Simulation summary

1. CuErPb [P6<sub>3</sub>mc, hexagonal]: r2SCAN meta-GGA Pb 6p electron count per atom (filled states) 3.3, E<sub>F</sub>-referenced center of mass of the occupied Pb 6p partial DOS -2.84 eV
2. ordered Sr<sub>0.75</sub>Ca<sub>0.25</sub>F<sub>2</sub> [I4/mmm, tetragonal]: r2SCAN meta-GGA F 2p electron count per atom (filled states) 5.8, F 2p-band center vs. VBM (occupied states) -0.87 eV
3. Cl<sub>6</sub>CsTcTl [P-31c, trigonal]: r2SCAN+rVV10 Cs 5p electron count per atom (filled states) 6.0, Cs 5p-band center vs. VBM (occupied states) -6.76 eV, Tl 6s electron count per atom (filled states) 2.0, Tl 6s-band center vs. VBM (occupied states) -3.21 eV, Tl 6p electron count per atom (filled states) 0.7, Tc 4d electron count per atom (filled states) 5.1
4. Br<sub>6</sub>I<sub>2</sub>NpRb [P-1, triclinic]: r2SCAN+rVV10 Rb 4p electron count per atom (filled states) 6.0, Rb 4p-band center vs. VBM (occupied states) -10.00 eV, Np 6d electron count per atom (filled states) 2.4, Np 5f electron count per atom (filled states) 3.8, Np 5f-band center vs. VBM (occupied states) -1.27 eV, I 5p electron count per atom (filled states) 5.0
5. KP<sub>3</sub>Si<sub>2</sub> [C2/c, monoclinic]: r2SCAN meta-GGA K 3p electron count per atom (filled states) 6.0, K 3p-band center vs. VBM (occupied states) -13.94 eV, Si 3p electron count per atom (filled states) 2.5, P 3p electron count per atom (filled states) 3.9, P 3p-band center vs. VBM (occupied states) -2.67 eV
6. Y3PtAg2 [P-3m1]: r2SCAN meta-GGA Y 4d electron count per atom (filled states) 2.1, E<sub>F</sub>-referenced center of mass of the occupied Y 4d partial DOS -2.23 eV, Pt 5d electron count per atom (filled states) 9.0, E<sub>F</sub>-referenced center of mass of the occupied Pt 5d partial DOS -3.42 eV, Ag 4d electron count per atom (filled states) 9.7, E<sub>F</sub>-referenced center of mass of the occupied Ag 4d partial DOS -5.34 eV
7. Ag<sub>2</sub>Br<sub>6</sub>Pu [P2<sub>1</sub>/c, monoclinic]: r2SCAN+rVV10 Ag 4d electron count per atom (filled states) 9.9, Ag 4d-band center vs. VBM (occupied states) -2.67 eV, Pu 6d electron count per atom (filled states) 2.3, Pu 5f electron count per atom (filled states) 5.0, Pu 5f-band center vs. VBM (occupied states) -1.82 eV, Br 4p electron count per atom (filled states) 5.3
8. GeIn<sub>2</sub>Te<sub>6</sub> [C2/c, monoclinic]: r2SCAN+rVV10 In 5s electron count per atom (filled states) 1.2, In 5s-band center vs. VBM (occupied states) -5.73 eV, In 5p electron count per atom (filled states) 1.7, Ge 4s electron count per atom (filled states) 1.4, Ge 4s-band center vs. VBM (occupied states) -9.12 eV, Ge 4p electron count per atom (filled states) 2.4